DFT results

[r2SCAN] amorphous InGaZnO4, O atom (bonded to 1 In and 2 Ga; 3.01 Å from the defect) at an O vacancy (charge +2; the missing O was bonded to 3 In and 1 Ga; nearest metals In at 2.2 Å, Ga at 2.2 Å, In at 2.4 Å, In at 2.9 Å and Zn at 3.5 Å) (remark: such values missed their lab check; a learned potential made the glass): quadrupole coupling C_Q of ¹⁷O = 5.20 MHz, field-gradient asymmetry η = 0.54